## RbHgICl₂ in Pmmn
r2SCAN+rVV10 results
computed bandgap: 2.62 eV

## CoPtSbO₆ in P3̄1c
r2SCAN+U results
closest Pt–O contact distance: 1.99 angstrom
closest Sb–O contact distance: 2.00 angstrom
closest Co–O contact distance: 2.11 angstrom

## MnTcO₄Cl in C2/m
r2SCAN+U results
Curie–Weiss θ: -57 K

## SrPuCl₆ in R3̄
r2SCAN+rVV10 results
volume: 29.8 Å³/atom